crystal & system & theory & remark & result \\
\hline
an adlayer of C2H5 on Al/Ru-terminated RuAl(110) & 1.01 nm² cell & r²SCAN+rVV10//rev-vdW-DF2 & not checked against measurements; the slab's lower magnetic state isn't used & average formation energy per adsorbate at a coverage of 7.9 nm⁻², relative to gas-phase CH4 and H2 1.38 eV; average formation energy per adsorbate at a coverage of 8.9 nm⁻², relative to gas-phase CH4 and H2 1.66 eV \\
adlayer of dmap on Al-terminated NiAl(100) & 1.49 nm² cell, dmap: 1-dimethylamino-2-propoxide & RPBE//rev-vdW-DF2 & not checked against measurements; a forced packing, past saturation & adsorbate formation energy, averaged over the adlayer at 5.4/nm², with respect to CH4(g), H2O(g), NH3(g) and H2(g) 6.42 eV; adsorbate formation energy, averaged over the adlayer at 6.0/nm², with respect to CH4(g), H2O(g), NH3(g) and H2(g) 7.07 eV \\
atomic iodine adlayer on the θ-CuAl2(101) surface with Al/Cu termination & simulation cell of 1.41 nm² in the surface plane & optB88-vdW//rev-vdW-DF2 & not checked against measurements & average formation energy per adsorbate at a coverage of 0.7 nm⁻², relative to gas-phase I2 -1.76 eV; average formation energy per adsorbate at a coverage of 2.1 nm⁻², relative to gas-phase I2 -1.78 eV; average formation energy per adsorbate at a coverage of 3.6 nm⁻², relative to gas-phase I2 -1.77 eV; average formation energy per adsorbate at a coverage of 4.3 nm⁻², relative to gas-phase I2 -1.77 eV; average formation energy per adsorbate at a coverage of 5.0 nm⁻², relative to gas-phase I2 -1.68 eV; average formation energy per adsorbate at a coverage of 6.4 nm⁻², relative to gas-phase I2 -1.60 eV \\
HCOO/Ir(100) & simulation cell of 1.19 nm² in the surface plane & RPBE//rev-vdW-DF2 & a forced packing, past saturation & mean formation energy per adsorbate at 10.9 per nm², referenced to H2O(g), CH4(g) and H2(g) 3.28 eV \\
an adlayer of RhCp on Rh(100) & 1.82 nm² cell & rev-vdW-DF2 & not checked against measurements; at best metastable in rev-vdW-DF2 & average formation energy per adsorbate at a coverage of 4.4 nm⁻², relative to bulk Rh and gas-phase CH4 and H2 4.91 eV \\
an adlayer of atomic Cl on Al-terminated Ni2Al3(10-11) & 1.21 nm² cell & rev-vdW-DF2 & not checked against measurements & average formation energy per adsorbate at a coverage of 0.8 nm⁻², relative to gas-phase Cl2 -2.93 eV; average formation energy per adsorbate at a coverage of 4.1 nm⁻², relative to gas-phase Cl2 -2.78 eV; average formation energy per adsorbate at a coverage of 5.8 nm⁻², relative to gas-phase Cl2 -2.64 eV; average formation energy per adsorbate at a coverage of 8.3 nm⁻², relative to gas-phase Cl2 -2.48 eV; average formation energy per adsorbate at a coverage of 9.9 nm⁻², relative to gas-phase Cl2 -2.38 eV; average formation energy per adsorbate at a coverage of 10.8 nm⁻², relative to gas-phase Cl2 -2.27 eV \\
adlayer of Cp on Mo/Si-terminated tetragonal MoSi2(110) & simulation cell of 1.61 nm² in the surface plane & optB88-vdW//rev-vdW-DF2 & not checked against measurements & average formation energy per adsorbate at a coverage of 4.3 nm⁻², relative to gas-phase CH4 and H2 5.45 eV \\
adlayer of CH3CH(CH2)CH3 on Al-terminated D023-ZrAl3(110) & simulation cell of 1.47 nm² in the surface plane & optB88-vdW//rev-vdW-DF2 & not checked against measurements & average formation energy per adsorbate at a coverage of 0.7 nm⁻², relative to gas-phase CH4 and H2 1.93 eV; average formation energy per adsorbate at a coverage of 1.4 nm⁻², relative to gas-phase CH4 and H2 1.92 eV; average formation energy per adsorbate at a coverage of 2.0 nm⁻², relative to gas-phase CH4 and H2 1.88 eV; average formation energy per adsorbate at a coverage of 2.7 nm⁻², relative to gas-phase CH4 and H2 1.89 eV; average formation energy per adsorbate at a coverage of 3.4 nm⁻², relative to gas-phase CH4 and H2 1.88 eV; average formation energy per adsorbate at a coverage of 4.1 nm⁻², relative to gas-phase CH4 and H2 1.88 eV \\